First-principles data

Task: estimate the rev-vdW-DF2 result for rhombohedral La2GeBr2 (R-3m).
Answer: calculated minimum vertical band gap 0.448 eV

Q: What does PBEsol give for a neutral W-on-Si antisite in WSiC2 (P63mc) (32-atom cell, from the pure elements)?
A: The formation enthalpy is 1.42 eV.

Q: What does PBEsol give for a Zr atom occupying a Hf lattice site (Zr_Hf) (site 2 of 2) in tetragonal Hf4TiN5 (I4/mmm) (1 out of 20)?
A: The DOS within ~0.4 eV of EF is 0.338 states/eV per atom.

Q: What does WC give for wolframite-type ZnWO4?
A: The calculated minimum vertical band gap is 2.901 eV.